First-principles data

Within scalar-relativistic r2SCAN, an isolated Sr⁰–Y⁰ atom pair (lowest-lying electronic state obtained) is found to have a relative energy E_rel of the second-lowest vs. the lowest electronic configuration found at 1.2 Å of 0.25 eV, a relative energy E_rel of the second-lowest vs. the lowest electronic configuration found at 1.3 Å of 0.36 eV, a relative energy E_rel of the second-lowest vs. the lowest electronic configuration found at 1.4 Å of 0.09 eV, a relative energy E_rel of the second-lowest vs. the lowest electronic configuration found at 1.5 Å of 0.29 eV, a relative energy E_rel of the second-lowest vs. the lowest electronic configuration found at 1.6 Å of 0.40 eV and a relative energy E_rel of the second-lowest vs. the lowest electronic configuration found at 1.8 Å of 0.43 eV.
an isolated pair of neutral Mg and Sn atoms (lowest electronic state found) was studied in scalar-relativistic r2SCAN, where its relative energy E_rel of the second-lowest vs. the lowest electronic configuration found at 0.9 Å equals 0.03 eV, its relative energy E_rel of the second-lowest vs. the lowest electronic configuration found at 1 Å equals 0.49 eV, its relative energy E_rel of the second-lowest vs. the lowest electronic configuration found at 1.1 Å equals 0.43 eV, its relative energy E_rel of the second-lowest vs. the lowest electronic configuration found at 1.2 Å equals 0.24 eV, its relative energy E_rel of the second-lowest vs. the lowest electronic configuration found at 1.3 Å equals 0.10 eV and its relative energy E_rel of the second-lowest vs. the lowest electronic configuration found at 1.4 Å equals 0.05 eV.
an isolated Sr⁰–Pd⁰ atom pair (lowest-lying electronic state obtained) was studied in scalar-relativistic r2SCAN, where its relative energy E_rel of the second-lowest vs. the lowest electronic configuration found at 0.3 Å equals 0.51 eV, its relative energy E_rel of the second-lowest vs. the lowest electronic configuration found at 0.35 Å equals 0.10 eV, its relative energy E_rel of the second-lowest vs. the lowest electronic configuration found at 0.45 Å equals 0.02 eV, its relative energy E_rel of the second-lowest vs. the lowest electronic configuration found at 0.5 Å equals 0.05 eV, its relative energy E_rel of the second-lowest vs. the lowest electronic configuration found at 0.6 Å equals 0.35 eV and its relative energy E_rel of the second-lowest vs. the lowest electronic configuration found at 0.7 Å equals 0.23 eV.
an isolated Ca⁰–Nb⁰ atom pair (lowest-lying electronic state obtained) was studied in scalar-relativistic r2SCAN, where its relative energy E_rel of the second-lowest vs. the lowest electronic configuration found at 2 Å equals 0.50 eV, its relative energy E_rel of the second-lowest vs. the lowest electronic configuration found at 2.2 Å equals 0.42 eV and its relative energy E_rel of the second-lowest vs. the lowest electronic configuration found at 2.4 Å equals 0.36 eV.
an isolated Br⁰–Ir⁰ atom pair (lowest-lying electronic state obtained) was studied in scalar-relativistic r2SCAN, where its relative energy E_rel of the second-lowest vs. the lowest electronic configuration found at 1.8 Å equals 0.53 eV, its relative energy E_rel of the second-lowest vs. the lowest electronic configuration found at 2 Å equals 0.06 eV and its relative energy E_rel of the second-lowest vs. the lowest electronic configuration found at 2.2 Å equals 0.10 eV.
Within scalar-relativistic r2SCAN, an isolated pair of neutral Cl and As atoms (lowest electronic state found) is found to have a relative energy E_rel of the second-lowest vs. the lowest electronic configuration found at 0.3 Å of 0.45 eV, a relative energy E_rel of the second-lowest vs. the lowest electronic configuration found at 0.35 Å of 0.44 eV, a relative energy E_rel of the second-lowest vs. the lowest electronic configuration found at 0.4 Å of 0.03 eV, a relative energy E_rel of the second-lowest vs. the lowest electronic configuration found at 0.45 Å of 0.55 eV, a relative energy E_rel of the second-lowest vs. the lowest electronic configuration found at 0.5 Å of 0.65 eV and a relative energy E_rel of the second-lowest vs. the lowest electronic configuration found at 0.6 Å of 0.74 eV.
an isolated Zn⁰–Kr⁰ atom pair (lowest-lying electronic state obtained) was studied in scalar-relativistic r2SCAN, where its relative energy E_rel of the second-lowest vs. the lowest electronic configuration found at 0.45 Å equals 0.20 eV, its relative energy E_rel of the second-lowest vs. the lowest electronic configuration found at 0.5 Å equals 0.69 eV, its relative energy E_rel of the second-lowest vs. the lowest electronic configuration found at 0.6 Å equals 0.06 eV and its relative energy E_rel of the second-lowest vs. the lowest electronic configuration found at 0.7 Å equals 0.80 eV.
Within scalar-relativistic r2SCAN, an isolated Zn⁰–Ta⁰ atom pair (lowest-lying electronic state obtained) is found to have a relative energy E_rel of the second-lowest vs. the lowest electronic configuration found at 1.8 Å of 0.28 eV, a relative energy E_rel of the second-lowest vs. the lowest electronic configuration found at 2 Å of 0.03 eV, a relative energy E_rel of the second-lowest vs. the lowest electronic configuration found at 2.2 Å of 0.10 eV, a relative energy E_rel of the second-lowest vs. the lowest electronic configuration found at 2.4 Å of 0.13 eV and a relative energy E_rel of the second-lowest vs. the lowest electronic configuration found at 2.6 Å of 0.13 eV.
an isolated Na⁰–Bi⁰ atom pair (lowest-lying electronic state obtained) was studied in scalar-relativistic r2SCAN, where its relative energy E_rel of the second-lowest vs. the lowest electronic configuration found at 2.4 Å equals 0.45 eV and its relative energy E_rel of the second-lowest vs. the lowest electronic configuration found at 2.6 Å equals 0.62 eV.
an isolated H⁰–La⁰ atom pair (lowest-lying electronic state obtained) was studied in scalar-relativistic r2SCAN, where its relative energy E_rel of the second-lowest vs. the lowest electronic configuration found at 0.05 Å equals 0.04 eV, its relative energy E_rel of the second-lowest vs. the lowest electronic configuration found at 0.07 Å equals 0.04 eV, its relative energy E_rel of the second-lowest vs. the lowest electronic configuration found at 0.125 Å equals 0.16 eV, its relative energy E_rel of the second-lowest vs. the lowest electronic configuration found at 0.15 Å equals 0.35 eV, its relative energy E_rel of the second-lowest vs. the lowest electronic configuration found at 0.2 Å equals 0.40 eV and its relative energy E_rel of the second-lowest vs. the lowest electronic configuration found at 0.25 Å equals 0.43 eV.
an isolated He⁰–Os⁰ atom pair (lowest-lying electronic state obtained) was studied in scalar-relativistic r2SCAN, where its relative energy E_rel of the second-lowest vs. the lowest electronic configuration found at 1.4 Å equals 0.57 eV, its relative energy E_rel of the second-lowest vs. the lowest electronic configuration found at 1.5 Å equals 0.46 eV, its relative energy E_rel of the second-lowest vs. the lowest electronic configuration found at 1.6 Å equals 0.14 eV, its relative energy E_rel of the second-lowest vs. the lowest electronic configuration found at 1.8 Å equals 0.03 eV, its relative energy E_rel of the second-lowest vs. the lowest electronic configuration found at 2 Å equals 0.12 eV and its relative energy E_rel of the second-lowest vs. the lowest electronic configuration found at 2.2 Å equals 0.16 eV.
an isolated Cl⁰–Te⁰ atom pair (lowest-lying electronic state obtained) was studied in scalar-relativistic r2SCAN, where its relative energy E_rel of the second-lowest vs. the lowest electronic configuration found at 0.3 Å equals 0.25 eV, its relative energy E_rel of the second-lowest vs. the lowest electronic configuration found at 0.35 Å equals 0.66 eV, its relative energy E_rel of the second-lowest vs. the lowest electronic configuration found at 0.4 Å equals 0.20 eV, its relative energy E_rel of the second-lowest vs. the lowest electronic configuration found at 0.45 Å equals 0.79 eV, its relative energy E_rel of the second-lowest vs. the lowest electronic configuration found at 0.5 Å equals 0.44 eV and its relative energy E_rel of the second-lowest vs. the lowest electronic configuration found at 0.7 Å equals 0.64 eV.